Simulation summary

ZnPb3Se2Te2 (space group Amm2, No. 38); MN15-L; directionally averaged hole effective mass (harmonic mean): 0.919 m0
Mg2Ga2S3Te2 (space group P-3m1); rev-vdW-DF2; lowest Γ-point phonon frequency excluding acoustic modes (imaginary reported as negative): 30.18 1/cm
Al6WNbNi4 (space group C2/m, No. 12); MS-PBEl; V/N: 13 Å³/atom
IrBaGe3 (space group Fmm2, No. 42); rev-vdW-DF2; electronic density of states near the Fermi level (within about 0.4 eV): 0.408 states/eV per atom
Si3Ge2Sn (space group I-4m2, No. 119), -2.4% axial strain in the [001] direction; GFN1-xTB (tight binding); E(ε) − E(0): 2.920 meV atom⁻¹; tension-positive uniaxial stress: -1.571 GPa
Nb2TiB6 (space group R-3m, No. 166); PET-OMAD-S (machine-learned potential); V/N: 9 Å³/atom
CuNiYMg (space group F-43m, No. 216); MACE-MPA-0 (machine-learned potential); formation energy per atom: -0.2 eV/atom
Zr2CO (space group R-3m), +0.5% uniaxial strain along [0001]; AM05; electronic density of states near the Fermi level (within about 0.2 eV): 0.294 states/eV per atom; mean Fermi speed: 6.761 10⁵ m/s; E(ε) − E(0): 0.152 meV atom⁻¹; tension-positive uniaxial stress: 1.201 GPa
ordered Cd0.25Hg0.25Zn0.5Te (space group P-4m2, No. 115); r2SCAN; formation energy per atom: -0.5 eV/atom
La2S2Se (space group Immm, No. 71); PBEsol; V/N: 32 Å³/atom
SrCsF3 (space group R3c, No. 161), keeping the CsBaF3 lattice; r2SCAN; theoretical E_g (direct): 6.487 eV
ZnCu2Cl4 (space group P-42m, No. 111); PBEsol; Debye characteristic temperature from elastic data: 211.1 K